First-principles data

Formula; Symmetry; System; Theory; Remark; Result; experiment
cristobalite-type BAsO4; -; (110)-plane biaxial strain: -2.4%; evGW0@r2SCAN; -; calculated direct gap Eg,dir 8.742 eV; -
cubic MgH2; Fm-3m, no. 225; -; RPA@r2SCAN; -; formation energy from the elements -0.15 eV atom⁻¹; MgH2 (rutile type, P42/mnm): formation enthalpy -74.5 kJ/mol (298 K)
Y4N3; Pm-3m; -; LAK; -; formation energy from the elements -1.53 eV atom⁻¹; -
rhombohedral LuH2Cl; R-3m, no. 166; -; r2SCAN+rVV10; -; calculated energy gap 1.85 eV; -
TiVW; P4/nmm; -; DFT-PBEsol; -; "ab-plane ρ × λ 4.711 10⁻¹⁶ Ω m²; ρ0λ along c 11.79 10⁻¹⁶ Ω m²; Poisson's ratio νH in the Hill approximation 0.391; aggregate compressional wave velocity VP 4.763 km/s; isotropic aggregate VS 2.017 km/s; Debye temperature from elastic wave velocities 275.7 K"; -
trigonal Bi4Sb2S3; P-3m1, no. 164; -; r2SCAN+rVV10; -; me* 0.11 m_0; -
rhombohedral HfPbO3; R3m, no. 160; ε_biax = -2.25% in the (0001) plane, all other strains zero; HSE06+BSE; -; refractive index n at 589 nm with electron-hole interaction 2.591; -
hexagonal BaNaAs; P6_3/mmc, no. 194; -; PET-OMat-S (machine-learned potential); -; softest optical mode frequency at q = 0 (negative if unstable) 65.83 cm⁻¹; -
rhombohedral TiHfCN; R3m, no. 160; at the lattice parameters of VTiCN; DFT (r2SCAN); -; "ρph(300 K) in the ab plane 7.390 uOhm cm; phonon resistivity ρph parallel to c at T = 300 K 7.017 uOhm cm; electron-phonon interaction constant lambda 0.387; mean free path of electrons at 300 K 12.76 nm"; -
GaBP2; P3m1; -1.5% biaxial strain in the (0001) plane; DFT (r2SCAN); without LO-TO splitting; top zone-centre optical mode 747 cm⁻¹; -
HgZn3SeTe3; R3m; -; DFT (r2SCAN); -; "mass per unit volume 6.211 g/cc; average nearest-neighbor distance ⟨dNN⟩ 2.604 Å; cell length a 4.321 Å; unit-cell parameter c 42.59 Å; mean bond length between the Se site and its 4 nearest neighbours 2.552 Å"; -
rhombohedral Sr2SbBr; R-3m, no. 166; -; DFT (r2SCAN); -; mh* (harmonic average over directions) 0.546 m_0; -
monoclinic Mo2ZrO8; C2/c, no. 15; uniaxially strained by -0.8% along [010]; DFT (r2SCAN); -; "strain energy per atom 0.159 meV per atom; uniaxial tensile stress (negative in compression) -0.465 GPa"; -
Si2Te5; C2/m; -; DFT (r2SCAN); -; formation energy from the elements 0.10 eV atom⁻¹; -
NaCl-type GaN; -; -; RPA@r2SCAN; -; formation energy from the elements -0.17 eV atom⁻¹; GaN (P63mc): formation enthalpy -160 kJ/mol
tetragonal YTeCl; P4/nmm, no. 129; -; DFT (LDA); -; me* 0.40 m_0; -
rhombohedral Ga4PAs2Sb; R3m, no. 160; -; DFT-PBEsol; -; compression modulus 66 GPa; -
ZrGa2Si; P4/mmm; on the lattice of ZrGa2Al; DFT (r2SCAN); doubtful; "average Fermi velocity 6.752 10⁵ m/s; ρ0λ along c 8.135 10⁻¹⁶ Ω m²"; -
triclinic Al7Ag; P-1, no. 2; -; HISS; -; electronic density of states near the Fermi level (within about 0.2 eV) 0.323 states/eV per atom; -
SiH3Cl; Cmc21; at 4 GPa; HSE06+D3; -; "cell length a 6.406 Å; lattice constant b 5.104 Å; unit-cell parameter c 7.724 Å; mass per unit volume 1.751 g/cc; average nearest-neighbor distance ⟨dNN⟩ 1.585 Å"; -
Cu3Au-type Cu3Pd; -; -; DFT (LDA); doubtful; average Fermi velocity 6.264 10⁵ m/s; -
Rb2CaCd2Te4; C2/m; -; DFT-PBEsol; -; compression modulus 20 GPa; -
rhombohedral Bi2ScNaO6; R3, no. 146; (0001)-plane biaxial strain: -1.5%; N12; doubtful; "average ε∞ 6.138; isotropically averaged refractive index n(λ → ∞) 2.478"; -
rhombohedral Si5C3; R3m, no. 160; -; MACE-MPA-0 (machine-learned potential); without LO-TO splitting; top zone-centre optical mode 672 cm⁻¹; -